Simulation summary

Crystal  Space group  Case  Theory  Lattice parameter a [angstrom]  c-axis length [angstrom]  Average distance from the dopant site to its 6 nearest neighbors [angstrom]  ΔV/V (per-atom volumes) [%]
rhombohedral MgCN2  #166  substitutional Pt on the Mg site (Pt(Mg)), site fraction 1/16  hybrid DFT (HSE06)  3.281  14.09  2.328  0.894